HSE06 run on LaBN2 [R-3m], -2.25% biaxial strain in the (10-10) plane finished: theoretical smallest direct gap = 4.290 eV